First-principles data

At the PBE0 level, K3YF6 in P21/c shows a theoretical smallest valence-to-conduction band separation at the same k-point of 9.47 eV.
According to r2SCANh, zircon-type terbium vanadate (remark: 4f levels left out) has a theoretical smallest valence-to-conduction band separation at the same k-point of 4.26 eV.